(0001) graphite surface, one impact of a neutral 42 eV Ar atom, incident along the normal, on a line that passes 0.08 Å from C at the top and 1.36 Å from C at the top, slab at 0 K, at the moment of the greatest force on the projectile by r2SCAN meta-GGA (remark: not checked against measurements; one trajectory, not a mean) => P.E. w.r.t. the resting slab and a non-interacting projectile 20.24 eV
chlorine-terminated Si$_{0.5}$Ge$_{0.5}$ (100) in the 2×1 reconstruction with singly capped dimer atoms, one impact of a neutral 25 eV Ar atom, incident along the normal, on a line that passes 1.58 Å from Cl 1.9 Å above the top and 1.82 Å from Si 2.5 Å below the top, slab at 0 K, at the moment of the greatest force on the projectile by r2SCAN+rVV10 on r2SCAN geometries (remark: not checked against measurements; one trajectory, not a mean) => P.E. w.r.t. the resting slab and a non-interacting projectile 6.08 eV
bare W(100), one impact of a neutral 25 eV He atom, incident along the normal, on a line that passes 1.87 Å from W at the top and 1.94 Å from W at the top, slab at 0 K, at the moment of the greatest force on the projectile by RPBE on r2SCAN geometries (remark: not checked against measurements; one trajectory, not a mean) => P.E. w.r.t. the resting slab and a non-interacting projectile 23.73 eV
fluorinated ($\bar{1}$11) surface of monoclinic HfO$_2$ with 18.3 fluorine atoms per square nanometer, one impact of a neutral 15 eV Ar atom, incident along the normal, aimed at a point 0.1 Å from the highest atom, which is F, on a line that passes 0.08 Å from F 1.8 Å above the top and 0.69 Å from Hf at the top, slab at 0 K, at the moment of the greatest force on the projectile by PBEsol on r2SCAN geometries (remark: not checked against measurements; one trajectory, not a mean) => P.E. w.r.t. the resting slab and a non-interacting projectile 7.75 eV